Simulation summary

Pt segregant at the Σ3 (112)[1$\bar{1}$0] STGB in bcc Mo, substituting on the most compressed Mo site, one solute atom per 0.73 nm² / DFT-r2SCAN (remark: this method missed its lab check) / segregation energy from a substitutional site in bulk Mo (negative if bound): -0.13 eV